DFT results

[revTPSS] ordered Ge0.5Si2.5N4 (I-4), Ga at the Si position (site 2 of 2), substitution level 1/10 (remark: doubtful: it includes the strain energy of another functional's geometry): substitution energy E_sub = 2.81 eV
[DFT (PBEsol)] WGeSi (P4/mmm), Sn substituting for Ge, 1 in 8: substitution energy E_sub = 1.18 eV
[PET-OMat-S (machine-learned potential)] Na2ZnGeO4 (C2/m), In at the Zn position, substitution level 1/4: substitution energy E_sub = 1.04 eV
[r2SCAN meta-GGA] GaAl5N6 (gallium aluminum nitride) (P31m), O at the N position (site 2 of 3), substitution level 1/18: substitution energy E_sub = -0.25 eV
[DFT (PBEsol)] Ga5Al3As8 (P3m1), Ge substituting for Ga (site 5 of 5), 1 in 15 (remark: doubtful: it includes the strain energy of another functional's geometry): substitution energy E_sub = 0.99 eV
[rev-vdW-DF2] ZrCl3 (zirconium chloride) (P6_3/mcm), S at the Cl position, substitution level 1/18: substitution energy E_sub = 0.27 eV
[DFT (PBE)] β-SiC, Sb at the Si position, substitution level 1/16 (remark: doubtful: it includes the strain energy of another functional's geometry): substitution energy E_sub = 4.15 eV
[WC] intermetallic CaAu2Cd (Fm-3m), Ag at the Au position, substitution level 1/16 (remark: doubtful: it includes the strain energy of another functional's geometry): substitution energy E_sub = 0.58 eV
[r2SCAN meta-GGA] YScIn2N4 (yttrium scandium indium nitride) (R-3m), Ga at the Sc position, substitution level 1/4: substitution energy E_sub = 4.64 eV
[r2SCAN+D3(BJ)] gray Se, substitutional I, substitution level 1/27: substitution energy E_sub = 0.91 eV
[SevenNet-0 (machine-learned potential)] intermetallic Li3Al2 (R-3m), Sn at the Al position, biaxial ε∥ = +1% in (0001) ({111} in cubic indices), 1/14 substitution: substitution energy E_sub = -0.44 eV
[DFT (PBE)] Sn3Ge2Si (P3m1), Al at the Sn position (next to 3 Ge and 1 Sn), substitution level 1/12: substitution energy E_sub = 0.12 eV
[DFT (PBE)] alpha-MoSi2 (I4/mmm), As at the Si position, substitution level 1/18: substitution energy E_sub = 1.08 eV
[DFT (PBEsol)] HfTi3N4 (R-3m), Sn substituting for Ti (site 2 of 2), 1 in 12: substitution energy E_sub = 6.85 eV
[BLYP] Sc2In3GaN6 (P4mm), Y substituting for Sc (site 1 of 2), 1 in 8 (remark: doubtful: it includes the strain energy of another functional's geometry): substitution energy E_sub = 0.20 eV
[SevenNet-l3i5 (machine-learned potential)] ordered Cr2Ga0.5Al0.5C (P-6m2), Cd at the Al position, substitution level 1/4: substitution energy E_sub = 1.06 eV
[PET-OMat-S (machine-learned potential)] ordered GaP0.5Sb0.5 (P3m1), Pb at the Ga position (next to 3 P and 1 Sb), substitution level 1/18: substitution energy E_sub = 1.05 eV
[r2SCAN+D3(BJ)-ATM] InGaZnO4 (R3m), N substituting for O (next to 3 In and 1 Zn), 1 in 16: substitution energy E_sub = 5.15 eV
[PET-OMat-S (machine-learned potential)] ZrOs2 (P63/mmc), W substituting for Zr, 1 in 12: substitution energy E_sub = 2.25 eV
[MACE-MPA-0 (machine-learned potential)] TaNbW2Se8 (Pmm2), As substituting for Se (site 3 of 4), 1 in 16 (remark: doubtful: it includes the strain energy of another functional's geometry): substitution energy E_sub = 1.42 eV
[revPBE] In3As2Sb (I-4m2), Te at the Sb position, substitution level 1/5 (remark: doubtful: it includes the strain energy of another functional's geometry): substitution energy E_sub = -0.37 eV
[DFT (PBE)] hcp Ti, substitutional Hf, (0001)-oriented, in-plane biaxial strain of +1.6%, 1 of 36 sites doped (remark: doubtful: it includes the strain energy of another functional's geometry): substitution energy E_sub = 0.15 eV
[r2SCAN+rVV10] WNb2 (P-3m1), Mn substituting for W, under +1% of biaxial strain in the (0001) plane ({111} on the underlying cubic axes), 1 in 9: substitution energy E_sub = 0.73 eV
[DFT (PBEsol)] ordered Sn0.3125Ge0.0625Si0.625 (P2), Mg at the Sn position (site 2 of 4), substitution level 1/10: substitution energy E_sub = 1.09 eV
[PET-OMat-S (machine-learned potential)] LaFeSi (P4/nmm), Co substituting for Fe, 1 in 8: substitution energy E_sub = -0.33 eV
[DFT-LDA] Ge2InSbTe5 (P3m1), I at the Te position (site 3 of 5), substitution level 1/20 (remark: doubtful: it includes the strain energy of another functional's geometry): substitution energy E_sub = -0.35 eV
[DFT (PBEsol)] YRh2Si2 (yttrium rhodium silicide) (I4/mmm), Pt at the Rh position, substitution level 1/10: substitution energy E_sub = 0.13 eV
[MACE-MPA-0 (machine-learned potential)] CuAu-ordered Ga2AsSb (P-4m2), Se substituting for Sb, 1 in 8: substitution energy E_sub = -0.47 eV
[r2SCAN meta-GGA] Ag2Nb4O11 (silver niobium oxide) (R3c), Cl at the O position (site 5 of 5), substitution level 1/22: substitution energy E_sub = 4.40 eV
[DFT (PBE)] ordered Mg0.2Hg0.8Te (F222), In at the Hg position (site 1 of 2), substitution level 1/12 (remark: doubtful: it includes the strain energy of another functional's geometry): substitution energy E_sub = -0.05 eV
[DFT-LDA] ordered ZrTa0.5Nb0.5N2 (Pmm2), Bi at the Nb position, substitution level 1/4 (remark: doubtful: it includes the strain energy of another functional's geometry): substitution energy E_sub = 6.89 eV
[r2SCAN meta-GGA] wurtzite ZnS (P63mc), N substituting for S, 1 in 18: substitution energy E_sub = 3.45 eV